Compound	System	Theory	Remark	Result
Ge(100)-(2×1) with one SH and one H coadsorbed on each dimer in a non-alternating arrangement along the row	C atom (in C2H6Al; bonded to 3 H and Al; one of 2 alike) of the adsorbed product of the step S-H* + AlMe3 → S-AlMe2* + CH4, coverage = 0.78/nm2	HSE06 ΔSCF on r2SCAN+rVV10 geometries	not checked against measurements; the product may have lower forms	shift in C 1s binding energy from that of C bonded to 3 H and Al in gaseous trimethylaluminum (TMA) -1.35 eV
aminated m-HfO₂(001) (3.8 μ-NH₂ nm⁻², 3.8 μ-OH nm⁻²)	C atom (bonded to 2 C and O) of intact adsorbed hexafluoroacetylacetone (enol), coverage = 0.95/nm2	HSE06 ΔSCF on r2SCAN+rVV10 geometries	not checked against measurements; the surface is metastable, as it has a lower form; at best metastable, as a reacted form is lower; a bond of the surface opens	C 1s binding energy shift relative to C bonded to O and 2 C in gas-phase Hhfac (heavy-atom neighbors at 1.31, 1.36 and 1.52 Å) -3.14 eV
gallium arsenide GaAs	C(As)–As(Ga) pair, charge -1, atom: C with 1 As at 2.05 Å and 3 Ga at 2.05 to 2.08 Å, part of the defect	PBEsol ΔSCF on r2SCAN geometries	such values missed their lab check; one k-point can split like atoms by about 0.3 eV; less sure, as charge may have moved towards the hole	C 1s core-level shift with respect to C_As in the -1 charge state -0.01 eV
SiO₂ on (11-20) 4H-SiC	C atom (bonded to 1 H at 1.09 Å and 3 Si at 1.86 to 1.90 Å; bonded to the added H; 2.2 Å into the 4H-SiC from the interface) at a Si vacancy with added 2 H (charge 0; 2.1 Å into the 4H-SiC from the interface) in a stack	HSE06 ΔSCF	atoms' shifts narrowly missed their lab check; one small model of the interface	ΔEB(C 1s) relative to the mean EB inside the 4H-SiC without the defect 0.07 eV
bare Co(0001)	C atom (bonded to 3 H and C; 2.7 Å above the adsorbate-free surface's top heavy atom) of intact adsorbed AlEt3, coverage 1.19 per nm²	RPBE ΔSCF on r2SCAN+rVV10 geometries	not checked against measurements; partly dissociated, with a bond stretched by over 18%; at best metastable, as a reacted form is lower	core-level C 1s binding-energy shift (relative to C bonded to 3 H and C in gaseous AlEt3, after adding the adsorbate-free surface's work function) -1.17 eV
bare Ir(111)	C atom (in C2H5; bonded to 2 H and C, and to Ir of the surface; one of 2 alike) of reacted GaEt3 (split into C2H5Ga (on Ir) and 2 × C2H5 (on Ir)), coverage 0.98 per nm²	r2SCAN ΔSCF on r2SCAN+rVV10 geometries	not checked against measurements; other products may be lower	core-level C 1s binding-energy shift (relative to C bonded to 2 H, C and Ga in gaseous GaEt3, after adding the adsorbate-free surface's work function) -0.96 eV; initial-state part of the C 1s shift (relative to C bonded to 2 H, C and Ga in gaseous GaEt3, after adding the adsorbate-free surface's work function) 1.70 eV; final-state (screening) part of the C 1s shift (relative to C bonded to 2 H, C and Ga in gaseous GaEt3, after adding the adsorbate-free surface's work function) -2.66 eV
amorphous Al₂O₃ bearing 7.2 OH groups per square nanometer	C atom (bonded to 2 C and Si) of intact adsorbed SiPh(OMe)3, coverage = 0.45/nm2	PBEsol ΔSCF on r2SCAN+rVV10 geometries	not checked against measurements; one small patch, and a learned potential made the glass; the surface is metastable, as it has a lower form	core-level C 1s binding-energy shift (relative to C bonded to 2 C and Si in gaseous SiPh(OMe)3) 0.13 eV
α-cristobalite-type SiO₂(101) with a surface NH₂ concentration of 4.9 × 10¹⁸ m⁻²	C atom (in C4H10AlO; bonded to 3 H and C; one of 2 alike) of the adsorbed product of the step N-H* + AlMe2(OiPr) → N-AlMe(OiPr)* + CH4, coverage = 0.61/nm2	HSE06 ΔSCF on r2SCAN+rVV10 geometries	not checked against measurements; one of several forms of this termination; the surface is metastable, as it has a lower form; the product may have lower forms	C 1s core-level shift (CLS) referenced to the C atom with 3 H and one C as neighbors in an isolated AlMe2(OiPr) molecule -1.64 eV
Mo(110), with half a layer of O in threefold hollows (2×1)	C atom (in C9H21O3Ti; bonded to 3 H and C; one of 6 alike) of reacted Ti(OiPr)4 (split into C9H21O3Ti (on Mo and O) and C3H7O (on Mo)), coverage 0.55 per nm²	r2SCAN ΔSCF on r2SCAN+rVV10 geometries	not checked against measurements; other products may be lower	core-level C 1s binding-energy shift (relative to C bonded to 3 H and C in gaseous Ti(OiPr)4, after adding the adsorbate-free surface's work function) -0.41 eV; initial-state part of the C 1s shift (relative to C bonded to 3 H and C in gaseous Ti(OiPr)4, after adding the adsorbate-free surface's work function) 1.03 eV; final-state (screening) part of the C 1s shift (relative to C bonded to 3 H and C in gaseous Ti(OiPr)4, after adding the adsorbate-free surface's work function) -1.44 eV
Cl–Si(100)(2×1) with one Si–Cl bond per dimer atom	C atom (in CH3; bonded to 3 H, and to Si of the surface) of reacted AlMeCl2 (split into AlCl3 (with Cl from the slab, with no bond to the surface) and CH3 (on Si)), coverage = 0.85/nm2	HSE06 ΔSCF on r2SCAN+rVV10 geometries	not checked against measurements; other products may be lower	core-level C 1s binding-energy shift (relative to C bonded to 3 H and Al in gaseous AlMeCl2) -0.72 eV
bare Cu(111)	C atom (bonded to 3 H and C; one of 4 alike) of intact adsorbed Zr(NEtMe)4, coverage 0.67 per nm²	RPBE ΔSCF on r2SCAN+rVV10 geometries	not checked against measurements; the hole is probably overscreened in this small cell; a charge-transfer final state, so the main line may lie higher	core-level C 1s binding-energy shift (relative to C bonded to 3 H and C in gaseous Zr(NEtMe)4, after adding the adsorbate-free surface's work function) 0.21 eV
clean Ta(110) surface	C atom (in C5H12AlO; bonded to 3 H and C) of reacted AlMe2(OiPr) (split into C5H12AlO (on Ta) and H (on Ta)), coverage = 0.81/nm2	r2SCAN ΔSCF on r2SCAN+rVV10 geometries	not checked against measurements; other products may be lower	core-level C 1s binding-energy shift (relative to C bonded to 3 H and C in gaseous AlMe2(OiPr), after adding the adsorbate-free surface's work function) -0.18 eV; initial-state part of the C 1s shift (relative to C bonded to 3 H and C in gaseous AlMe2(OiPr), after adding the adsorbate-free surface's work function) 1.80 eV; final-state (screening) part of the C 1s shift (relative to C bonded to 3 H and C in gaseous AlMe2(OiPr), after adding the adsorbate-free surface's work function) -1.98 eV
diamond(111) with a full monolayer of H, one on each top C	C atom (in C3H9Si; bonded to 3 H and Si; one of 3 alike) of the adsorbed product of the step C-H* + SiMe3(NMe2) → C-SiMe3* + HNMe2, coverage = 1.14/nm2	HSE06 ΔSCF on r2SCAN+rVV10 geometries	not checked against measurements; the product may have lower forms	ΔEB(C 1s) relative to C bound to one Si and 3 H in gaseous (CH3)3SiN(CH3)2 -1.34 eV
bare Pt(111)	C atom (in C11H10Co2O5; bonded to O and Co; C-O 1.14 Å, C-Co 1.72 Å) of the adsorbed product of the step CCTBA → CO* + C11H10Co2O5* (CCTBA dissociates at its Co-C bond), coverage 0.94 per nm²	RPBE ΔSCF on r2SCAN+rVV10 geometries	not checked against measurements; the program warned about the relaxation's electronic state; the product may have lower forms	core-level C 1s binding-energy shift (relative to C bonded to O and Co in gaseous CCTBA, a mean over 6 such atoms, after adding the adsorbate-free surface's work function) -1.39 eV
β-Si₃N₄ (0001) with surface densities of 6.0 nm⁻² for NH₂ and 6.0 nm⁻² for NH	C atom (in a molecule with no bond to the surface; bonded to 2 H, N and C; one of 8 alike) of intact adsorbed Hf(NEt2)4, coverage = 0.67/nm2	PBEsol ΔSCF on r2SCAN+rVV10 geometries	not checked against measurements	core-level C 1s binding-energy shift (relative to C bonded to 2 H, N and C in gaseous Hf(NEt2)4, a mean over 8 such atoms) -1.00 eV
4H-SiC(0001), with one OH on each top Si atom	C atom (in C8H25HfN4; bonded to 3 H and N; one of 8 alike) of reacted Hf(NMe2)4 (turned into C8H25HfN4 (with H from the slab, on O)), coverage 1.02 per nm²	HSE06 ΔSCF on r2SCAN+rVV10 geometries	not checked against measurements; an idealized termination; other products may be lower	core-level C 1s binding-energy shift relative to C bonded to 3 H and N in gaseous Hf(NMe2)4, a mean over 8 such atoms -0.39 eV
clean W(110) surface	C atom (in C2H6N; bonded to 3 H and N; one of 4 alike) of the adsorbed product of the step Ti(NMe2)3* → Ti(NMe2)2* + NMe2* (earlier: Ti(NMe2)4 dissociates at its bond to NMe2), coverage = 0.88/nm2	PBEsol ΔSCF on r2SCAN+rVV10 geometries	not checked against measurements; the product may have lower forms	core-level C 1s binding-energy shift (relative to C bonded to 3 H and N in gaseous Ti(NMe2)4, a mean over 8 such atoms, after adding the adsorbate-free surface's work function) -0.56 eV
hydroxylated cubic bixbyite In₂O₃(111) (3.4 bridging OH/nm²)	C atom (in C12H33HfN4; bonded to 2 H, N and C; C-N 1.49 Å, C-C 1.52 Å; one of 2 alike) of reacted Hf(NEtMe)4 (turned into C12H33HfN4 (with H from the slab, on O)), coverage = 0.56/nm2	r2SCAN ΔSCF on r2SCAN+rVV10 geometries	not checked against measurements; other products may be lower	C 1s BE shift from C with 2 H, N and C as bonded neighbors in TEMAH vapor -0.43 eV; initial-state part of the C 1s binding-energy shift relative to C bonded to 2 H, N and C in gaseous Hf(NEtMe)4 0.50 eV; ΔBE_FS of C 1s relative to C bonded to 2 H, N and C in gaseous Hf(NEtMe)4 -0.93 eV
Si₀.₅Ge₀.₅(100)-(2×1):H with one H per dimer atom	C atom (in C9H17N2Zr; bonded to H, 2 C and Zr; one of 5 alike) of the adsorbed product of the step Si-H* + ZrCp(NMe2)3 → Si-Zr(C5H5)(NMe2)2* + HNMe2, coverage = 0.82/nm2	HSE06 ΔSCF on r2SCAN+rVV10 geometries	not checked against measurements; one random arrangement of the alloy; the product may have lower forms	C 1s BE shift referenced to C bonded to H, 2 C and Zr in gas-phase ZrCp(NMe2)3 -0.21 eV
clean Ru(0001) surface	C atom (bonded to 3 H and C; one of 8 alike) of intact adsorbed Hf(OiPr)4, coverage = 0.63/nm2	RPBE ΔSCF on r2SCAN+rVV10 geometries	not checked against measurements	core-level C 1s binding-energy shift (relative to C bonded to 3 H and C in gaseous Hf(OiPr)4, after adding the adsorbate-free surface's work function) -0.76 eV
bare (010)-oriented β-Ga₂O₃ surface	C atom (bonded to 3 H and O) of intact adsorbed MeOH, coverage = 0.73/nm2	HSE06 ΔSCF on r2SCAN+rVV10 geometries	not checked against measurements; the surface is metastable, as it has a lower form	C 1s XPS chemical shift from C bound to 3 H and one O in gaseous methanol 0.16 eV
hydroxylated wurtzite ZnO(0001), with 5.6 bridging OH per nm²	C atom (in C2H7O3Sn; bonded to 3 H and O; one of 2 alike) of the adsorbed product of the step O-Sn(OMe)3* + H2O → O-Sn(OH)(OMe)2* + MeOH (earlier: Sn(OMe)4 monomer binds at O-H and loses OMe as MeOH), coverage 0.92 per nm²	r2SCAN ΔSCF on r2SCAN+rVV10 geometries	not checked against measurements; the slab has an unscreened polarization field; the product may have lower forms	core-level C 1s binding-energy shift (relative to C bonded to 3 H and O in gaseous Sn(OMe)4) -2.60 eV; initial-state part of the C 1s shift (relative to C bonded to 3 H and O in gaseous Sn(OMe)4) -1.30 eV; final-state (screening) part of the C 1s shift (relative to C bonded to 3 H and O in gaseous Sn(OMe)4) -1.30 eV
clean GaN(10-10)	C atom (bonded to 3 H and C; one of 2 alike) of intact adsorbed iPrOH, coverage = 1.01/nm2	HSE06 ΔSCF on r2SCAN+rVV10 geometries	not checked against measurements; at best metastable, as a reacted form is lower	C 1s BE shift relative to C bonded to 3 H and C in isolated gas-phase IPA, 2-atom average -0.65 eV
bare AlN(10-10)	C atom (in C4H10Ga; bonded to 3 H and C; one of 2 alike) of reacted GaEt3 (split into C4H10Ga (on Al and N) and C2H5 (on Al)), coverage 1.08 per nm²	PBEsol ΔSCF on r2SCAN+rVV10 geometries	not checked against measurements; other products may be lower	ΔBE(C 1s) vs. C bonded to 3 H and C in GaEt3(g) 0.00 eV